First-principles data

crystal; system; method; remark; result
amorphous indium gallium oxide with an atomic In:Ga ratio of 1:1; "O atom (bonded to 2 In and 1 Ga; 3.98 Å from the defect) at interstitial H (charge +1; as a hydroxyl; nearest metals Ga at 2.5 Å, Ga at 2.6 Å, In at 2.7 Å, In at 3.0 Å and In at 3.0 Å)"; r2SCAN meta-GGA; "not checked against measurements; a learned potential made the glass; without the cell's charged background, about 0.2 eV higher per unit of positive charge; with the core hole its sign may differ"; "initial-state oxygen 1s core-electron binding energy minus its mean value in the film without defects -0.40 eV; initial-state oxygen 1s core-electron binding energy minus that of the same atom without the defect 0.06 eV"
isolated Ga⁰–Sb⁰ atom pair; most stable electronic state found, E = 0 for the dissociated atoms; scalar-relativistic ωB97M-V; not checked against measurements; "two-body interaction energy at 0.7 Å separation 752.3 eV; two-body interaction energy at 0.8 Å separation 461.2 eV; two-body interaction energy at 0.9 Å separation 281.2 eV; two-body interaction energy at 1 Å separation 171.9 eV; two-body interaction energy at 1.1 Å separation 106.8 eV; two-body interaction energy at 1.2 Å separation 67.56 eV"
Ca-doped monoclinic HfO₂ (P21/c) with Ca on 3.12% of cation sites and charge-compensating vacancies on 1.56% of O sites; polar-phase (111) in-plane lattice, ε_∥ = -1%, this phase in its lowest-energy epitaxial orientation, single quasirandom Hf₃₁CaO₆₃ supercell; r2SCAN meta-GGA; "not checked against measurements; the monoclinic phase is strongly distorted"; "short lattice constant of the pseudocubic cell 5.053 angstrom; intermediate pseudocubic lattice parameter 5.164 angstrom; largest pseudocubic lattice parameter 5.387 angstrom"
Si,C-codoped wurtzite AlN with 2.08% of the cation sites occupied by Si and 2.08% of the anion sites by C; fully relaxed, single Al₄₇SiCN₄₇ SQS; DFT (PBEsol); not checked against measurements; "lattice constant a 3.113 angstrom; cell length c 4.984 angstrom"
intermediate in the aqueous cleavage of the Si-Br bond of Si(SiH3)3-Br (a cluster model of silicon after a halogen's etch) by F⁻; "3 further explicit waters, etchant at 1 mol/L, associative path; at this point: adduct"; B3LYP-D4/C-PCM; -; "d(Si–Br) for the bond to the leaving group 2.984 angstrom; interatomic distance between Si and F in the new bond 1.712 angstrom; angle between the newly formed bond and the leaving-group bond 177 degrees"
dissociation of adsorbed SiHOCH₃ into adsorbed CH₃O and SiH on the Si-terminated TaSi₂(101̄2) surface; -; harmonic transition-state theory on r2SCAN+rVV10//rev-vdW-DF2; the same calculation in rev-vdW-DF2 missed its lab check on barriers; log10 k_b (s⁻¹ per site, unit coverages) at 300 °C 7.7
V_O with NH added, near the amorphous HfO₂/amorphous In₂O₃ interface; d_int = 2.0 Å (in a-HfO₂, from interface #1); HSE06 hybrid DFT; "one site in one model; not checked against measurements"; BE relative to a free NH radical (positive = bound), charge state 0 initial and final 5.06 eV
Si₂₇C₁₈O₄₅H₅₄ supercell representing low-k OSG (SiCOH) with 2 terminal methyls per 3 Si; reaction Si-O + HCl → Si-Cl + H-O of one molecule with one Si-O bond, cleavage of one 1.64 Å bond chosen for a low-lying product, between an attacked Si bonded to 3 O and 1 C and a leaving O bridging 2 Si at an angle of 140°; rev-vdW-DF2 on r2SCAN+rVV10 geometries; "not checked against measurements; the glass is a bond-switching model"; energy of the pre-reaction complex relative to the gas-phase molecule and the bare glass -0.15 eV
aqueous equilibrium [CeF6]²⁻ + F⁻ ⇌ [CeF7]³⁻; -; LC-ωPBE-D3(BJ)/SMD//B3LYP-D4 with no outer waters; "the same calculation in ωB97M-V/SMD missed its lab check; the method's mean absolute error on like measurements is 8.8 log units"; decadic logarithm of the complexation constant at 25 °C -1.7
MgCl₂(101̄4) slab; reaction Mg* + 2 Cl* + 2 H2(g) → Mg vacancy + MgH2(g) + 2 HCl(g) at a top Mg atom (originally bonded to 5 Cl), periodic surface cell, 1.56 nm² in area; RPBE//r2SCAN+rVV10; r2SCAN+rVV10 missed its lab check on which materials etch; total reaction energy per atom removed 5.57 eV
vacuum-separated HfO₂ (011) slab containing 8 cation planes and constructed from the non-centrosymmetric orthorhombic structure (space group Pca2_1); polar axis along c, 1 H₂O adsorbed on each surface and 1 H⁺ transferred from the positive to the negative surface per 37 Å² cell; one-shot HSE06 on r2SCAN+rVV10 orbitals and geometries; "not checked against measurements; sensitive to the arrangement of H; the k-mesh can miss a band edge"; "ionization potential (IP) on the positive-polarization side 7.71 eV; IP (P⁻ surface) 7.37 eV; χ (P⁺ surface) 2.15 eV; electron affinity (negative polarization face) 1.81 eV; calculated bandgap (counting any surface states) 5.56 eV"
*H₂O + *I → *HI + *OH on the mixed Al/Rh-terminated RhAl(110) surface; -; rev-vdW-DF2; -; "d(O–H) at the transition state for the bond being cleaved 4.21 angstrom; H···I distance in the TS geometry (bond making) 1.65 angstrom; imaginary frequency of the transition state (magnitude, rigid slab) 97 cm-1; net atomic Bader charges summed over the adsorbate in the transition state -0.64 e; ZPE(TS) − ZPE(reactant state) -0.13 eV"